Calculated properties

We ran hybrid DFT (HSE06) on In on Ga's site next to a vacancy of Ga in wurtzite GaN in P63mc (charge -2, spin 1/2, about Cs symmetry, nucleus: Ga with 4 N at 1.85 to 1.99 Å, 3.84 Å from the atom with the most spin, mean of 2 alike) and found that its ⁶⁹Ga quadrupole coupling constant is -31.4 MHz, its asymmetry parameter of the electric-field-gradient (EFG) tensor is 0.13, its local spin population from Voronoi analysis is -0.001 electrons and its p-orbital spin population in the atom's PAW sphere is -0.001 electrons.
We ran DD-PBE0 on HSE06 geometries on the Re_Ga defect in monoclinic Ga2O3 (charge +1, spin 3/2, on the Ga site with 6 O at a mean 2.00 Å, about Cs symmetry, nucleus: Ga with 4 O at 1.82 to 1.85 Å, 3.39 Å from the atom with the most spin, mean of 2 alike) and found that its ⁶⁹Ga quadrupole coupling constant is -20.8 MHz and its local spin population from Voronoi analysis is 0.005 electrons.